Calculated properties

Q: What does DFT-LDA give for MgHfIrAl (space group F-43m)?
A: The mean electron effective mass is 1.18 m_e.

Q: What does DFT (r2SCAN) give for TiSiC2 (space group P-4m2) (under 10 GPa)?
A: The volume is 11 Å³/atom.